First-principles data

According to HSE06, a Ga vacancy near the interface of Al2O3 on GaN(0001) (GaN side of interface 1, the Ga-face (0001) of GaN facing Al2O3, 0.8 Å in, 3 N and 1 O neighbours) (remark: one site in one model; the defect moves or rebonds away from this site; this method missed its lab check) has an isotropic 14N hyperfine parameter at the most spin-polarized atom in charge state +1 of 25.4 MHz.
At the HSE06 level, an O vacancy with 2 N in place of 2 O beside it near the interface of amorphous Al2O3 on amorphous InGa3Zn2O8 (at a depth of 0.7 Å in amorphous Al2O3 from interface 1) (remark: one site in one model; this method missed its lab check) shows an isotropic 14N hyperfine parameter at the most spin-polarized atom in charge state +3 of 25.9 MHz.
At the HSE06 level, V_O with NH added, near the amorphous HfO2/amorphous In2O3 interface (at a depth of 1.3 Å in amorphous In2O3 from interface 1) (remark: one site in one model; the passivant doesn't stay bonded at the defect; its depth differs with its charge; this method missed its lab check) shows an isotropic 14N hyperfine parameter at the most spin-polarized atom in charge state +3 of 22.0 MHz.
According to HSE06, V_O–N complex near the a-Al2O3/a-InGaZn4O7 interface (at a depth of 2.2 Å in amorphous InGaZn4O7 from interface 1) (remark: one site in one model; this method missed its lab check) has an isotropic 14N hyperfine parameter at the most spin-polarized atom in charge state +1 of 20.4 MHz.